Within ωB97M-V//r²SCAN+rVV10, (cyclopentadienyl)tris(dimethylamido)hafnium adsorbed on a full inhibitor layer of butanoic acid (bound by nPrCOOH + OH* → C4H7O2* + H2O; 5.0 per nm²) on amorphous HfO2 with 6.7 OH per nm² (1.19 nm² cell) (remark: not checked against measurements; one patch of a glass that a learned potential made) is found to have a molecular adsorption energy (negative if bound) of -0.97 eV.
Within rev-vdW-DF2//r²SCAN+rVV10, H2 adsorbed on a full inhibitor layer of hexamethyldisilazane (bound by SiMe3(NHSiMe3) + H* → SiC3H9* + SiC3H11N; 2.8 per nm²) on a-SiO2 (4.1 OH/nm²) (1.45 nm² supercell) (remark: r2SCAN+rVV10 missed its lab check on layers' densities and losses; one patch of a glass that a learned potential made; the slab has a lower form) is found to have a molecular adsorption energy (negative if bound) of -0.03 eV.